Simulation summary

When Pt₃LaB [P6/mmm] ((0001) in-plane biaxial strain of +0.8%) is calculated with MACE-MPA-0 (machine-learned potential), the V/N is 17.3 A^3/atom.
When ZrVC2 [P4/mmm] (+1.5% biaxial strain in the (001) plane) is calculated with PBE, the V/N is 11.4 A^3/atom.